Computed values

Task: estimate the DFT (r2SCAN) result for NbNi$_4$Al [F$\bar{4}$3m, no. 216].
Answer: volume 12.2 Å³ per atom

Task: estimate the SCAN result for ordered FeSi$_{0.25}$Ge$_{0.75}$ [Im$\bar{3}$m, no. 229].
Answer: volume 11.2 Å³ per atom